DFT results

Compound & Symmetry & Case & Theory & Average DOS within approximately ±0.2 eV of the Fermi level [states/eV per atom] & avg. Fermi velocity v_F [10⁵ m/s] \\
\hline
tetragonal PtCu & P4/mmm & at 12 GPa & PBE & 0.859 & 4.116 \\